First-principles data

r²SCAN run on AuGa₄Pt₃Sr₂ in No. 115 finished: rigidity modulus = 21.2 GPa, tensile modulus = 59.3 GPa, Poisson ratio = 0.40, density = 10.2 g cm⁻³, modulus of hydrostatic compression = 99.2 GPa, universal anisotropy = 1.5
HSE06 run on LiInBr4 in P-42c finished: calculated energy gap = 4.08 eV
r²SCAN run on Ir3Zn in C2/m finished: electric field gradient (EFG) V_zz at zinc nuclei = 3.57 ×10²¹ V/m², Zn quadrupolar asymmetry parameter η_Q = 0.35, magnitude of e²qQ/h at the Zn site = 10.5 MHz, highest NQR transition frequency for Zn = 3.09 MHz
r²SCAN run on HoBe13 in Fm-3c finished: Ho 5d orbital occupancy per atom = 2.0, holmium 5d band centre (filled states only, Fermi level at zero) = -2.56 eV
r2SCAN shifted to the HSE06 gap run on Zr2ON2 in P1 finished: refractive index in the long-wavelength limit = 2.56, high-frequency dielectric constant = 6.57, real part of the complex refractive index at 589 nm = 2.69, Δn (long-wavelength limit) = 0.030, birefringence (λ = 589 nm) = 0.037, constringence = 16
r²SCAN run on CsO₆Se₂Sm in No. 15 finished: ΔH_f = -1.90 eV/atom
r2SCAN+rVV10 run on As₄CdGa₂Sn in No. 121 finished: ab-plane hole mass = 0.31 m0, hole effective mass along the c axis = 0.38 m0
r²SCAN run on AgBaF₆ in No. 2 finished: 24 component of the elastic stiffness tensor in Voigt notation = 3.8 GPa, 25 component of the elastic stiffness tensor in Voigt notation = 4.5 GPa, 26 component of the elastic stiffness tensor in Voigt notation = 2.5 GPa, 34 component of the elastic stiffness tensor in Voigt notation = 10.4 GPa, 35 component of the elastic stiffness tensor in Voigt notation = 2.7 GPa, 36 component of the elastic stiffness tensor in Voigt notation = 7.0 GPa
r2SCAN+rVV10 shifted to the HSE06 gap run on YAgTe2 in P3m1 finished: refractive index in the long-wavelength limit = 2.89, high-frequency dielectric constant = 8.37, real part of the complex refractive index at 589 nm = 3.42, Δn (long-wavelength limit) = 0.042, birefringence (λ = 589 nm) = 0.054, direct-transition absorption onset at α = 1 × 10⁴ cm⁻¹ = 2.43 eV
r2SCAN+rVV10 run on Ba₂Bi₄Sb in No. 139 finished: nearest-neighbour bond length d(Ba–Sb) = 3.43 Å, shortest Bi–Bi bond length = 3.43 Å
r²SCAN run on HfLa₃Pd₁₂ in No. 123 finished: ΔH_f = -0.83 eV/atom
r²SCAN run on B₂Co₂LaN₃Y₂ in No. 139 finished: ΔH_f = -1.18 eV/atom
r2SCAN+rVV10 shifted to the HSE06 gap run on CsCuZnS2 in Cmme finished: refractive index in the long-wavelength limit = 2.17, high-frequency dielectric constant = 4.69, real part of the complex refractive index at 589 nm = 2.25, Δn (long-wavelength limit) = 0.102, birefringence (λ = 589 nm) = 0.139, constringence = 18
HSE06 run on B₄Ba₇S₁₃ in No. 15 finished: calculated smallest direct band-gap energy E_g,dir = 3.40 eV, calculated energy gap including spin-orbit interaction = 3.39 eV
r²SCAN run on CaScAu4Zn2 in R-3m finished: ΔH_f = -0.58 eV/atom
r2SCAN+rVV10 run on Fe₂RbTe₃ in No. 63 finished: a-axis hole mass m_h,a = 0.70 m0, hole effective mass along the c axis = 0.77 m0, b-axis hole mass m_h,b = 1.4 m0
r2SCAN+rVV10 run on Cl₆HgNaSc in No. 163 finished: average Bader volume per Na atom = 9.4 Å³, average Bader volume per Hg atom = 19.6 Å³, average Bader volume per Sc atom = 9.6 Å³, average Bader volume per Cl atom = 31.0 Å³
r2SCAN shifted to the HSE06 gap run on PdSO₄ (palladium sulfate) in No. 84 finished: direct-transition absorption onset at α = 1 × 10⁴ cm⁻¹ = 3.80 eV, calculated E_onset − E_g = 0.21 eV, direct-transition absorption onset at α = 10 × 10⁴ cm⁻¹ = 3.87 eV, direct absorption coefficient at 589 nm = 0.00 per μm, ideal solar conversion efficiency of a 0.5 micron thick PV cell without phonon-assisted absorption = 0.2 %
r²SCAN run on InRhZn in No. 63 finished: dip position in the reflection spectrum = 520 nm, reflectance at the dip = 35 %
r²SCAN run on Ag₂Ca₆Zn in No. 69 finished: ΔH_f = -0.18 eV/atom
r²SCAN run on MnNb₂Ti₃ in No. 11 finished: ΔH_f = -0.01 eV/atom
r2SCAN+rVV10 run on Na2ScPuSe4 in P2/m finished: electron effective mass m_n* (density of states) = 10 m0, N_c at 300 K = 8.3e+20 per cm³, gap to the next-higher conduction band in the same spin channel = 0.10 eV, absolute energy difference between the majority- and minority-spin conduction band edges = 0.39 eV, hole effective mass m_h* = 0.57 m0, hole density-of-states effective mass = 0.69 m0
r2SCAN+rVV10 run on Cs2TlCl5 in Pnma finished: E(VB) − E(VB−1) = 0.00 eV
r²SCAN run on Mg2NiIn2 in I41/amd finished: absorption cross section per unit volume of a small sphere in water from 400 to 700 nm = 15 μm²/μm³, absorption cross section per unit volume of a small sphere in water from 700 to 1350 nm = 3.7 μm²/μm³
r2SCAN+rVV10 run on K2LiCrSe4 in Fddd finished: magnitude of e²qQ/h at the Li site = 0.042 MHz, highest NQR transition frequency for Li = 0.021 MHz, electric field gradient (EFG) V_zz at chromium nuclei = 4.39 ×10²¹ V/m², Cr quadrupolar asymmetry parameter η_Q = 0.77, magnitude of e²qQ/h at the Cr site = 15.9 MHz, highest NQR transition frequency for Cr = 8.71 MHz
HSE06 run on Br₂Cl₄K₂Ru in No. 69 finished: calculated smallest direct band-gap energy E_g,dir = 1.76 eV
r²SCAN run on Ag₂In₃Mg₃ in No. 155 finished: electric field gradient (EFG) V_zz at indium nuclei = -13.1 ×10²¹ V/m², In quadrupolar asymmetry parameter η_Q = 0.05, magnitude of e²qQ/h at the In site = 245 MHz, highest NQR transition frequency for In = 40.8 MHz
r²SCAN run on Au₄Cu₂Pd₃ in No. 12 finished: optical reflectivity R at 450 nm = 51 %, optical reflectivity R at 550 nm = 58 %, optical reflectivity R at 633 nm = 62 %, optical reflectivity R at 650 nm = 63 %
r²SCAN run on Ca4PdAg in P4/mcc finished: bare Drude plasma energy = 3.88 eV, minimum principal-axis bare plasma energy ħω_p,min = 3.52 eV, ħω of the lowest plasmon = 3.80 eV, width of the transparency window above the plasmon = 0.00 eV, plasmonic quality factor −ε_1/ε_2 at 633 nm = 1.9, absorptance averaged over the solar spectrum in the opaque limit = 27 %
r²SCAN run on Bi₄La₂O₉ in No. 5 finished: 11 component of the elastic stiffness tensor in Voigt notation = 121 GPa, 12 component of the elastic stiffness tensor in Voigt notation = 49.6 GPa, 13 component of the elastic stiffness tensor in Voigt notation = 58.6 GPa, 22 component of the elastic stiffness tensor in Voigt notation = 118 GPa, 23 component of the elastic stiffness tensor in Voigt notation = 69.7 GPa, 33 component of the elastic stiffness tensor in Voigt notation = 140 GPa
r²SCAN run on EuO₆Ra₂Rh in No. 225 finished: J_s = 0.30 T, spin polarization P at the Fermi energy = 100 %
r2SCAN+rVV10 shifted to the HSE06 gap run on GeLa₂Te in No. 160 finished: refractive index in the long-wavelength limit = 4.73, high-frequency dielectric constant = 22.4, real part of the complex refractive index at 589 nm = 3.47, Δn (long-wavelength limit) = 0.691, birefringence (λ = 589 nm) = 0.166, direct-transition absorption onset at α = 1 × 10⁴ cm⁻¹ = 0.26 eV